DFT results

Task: estimate the PBE+D3(BJ) result for Hg3S2Te (No. 5) (P1 order with 13% unlike pairs).
Answer: mass per unit volume 8.312 g/cm³, average nearest-neighbor distance 2.488 Å, lattice constant a 7.455 Å, lattice constant b 4.371 Å, cell length c 19.46 Å and β angle of the conventional unit cell 90.60 °

Q: What does PBEsol give for LaRh3Si2 (No. 191)?
A: The mass per unit volume is 8.561 g/cm³, the average nearest-neighbor distance is 2.559 Å, the lattice constant a is 5.569 Å, the cell length c is 3.639 Å and the avg. NN distance at the Rh site (4 neighbors) is 2.428 Å.

Q: What does r²SCAN give for spinel CdS4Y2 (No. 227) (-3% biaxial strain in the (001) plane)?
A: The mass per unit volume is 4.008 g/cm³, the average nearest-neighbor distance is 2.594 Å, the smallest first-neighbour distance of sulfur is 2.548 Å, the distance from S to its farthest first-shell neighbor is 2.743 Å and the lattice strain Δd/d0 of the (001) planes is 3.546 %.
Experimentally, unstrained CdS4Y2 (spinel, Fd-3m) has a density of 3.94 g/cm³ (calculated from X-ray cell).

Task: estimate the LDA result for Mg3ZnO4 (Pm-3m).
Answer: mass per unit volume 4.606 g/cm³, average nearest-neighbor distance 2.089 Å, lattice constant a 4.178 Å and minimum distance from Zn to any other atom 2.089 Å